Computed values

Formula, Space group, Theory, B_0 [GPa]
HgCuAg, No. 74, MACE-MPA-0 (machine-learned potential), 69
Sb₂Te₂S, No. 160, MACE-MPA-0+D3(BJ) (machine-learned potential), 47